Calculated properties

rev-vdW-DF2 gives Rh(CH2CHCH2)3 adsorbed on Rh(111) precovered with 5.7 NH per nm² (1.57 nm² cell) a longest intra-adsorbate Rh-C bond length of 2.26 Å and a d_max(C-C) within the adsorbate of 1.42 Å.